First-principles data

With DFT-r2SCAN, we obtain for Ga₂Au₂Ca (space group I4/mmm) a color coordinate L* of 86, a CIELAB a* (+ red, − green) of 2, a CIELAB yellow-blue coordinate b* of 3 and a C* (CIELAB color) of 3.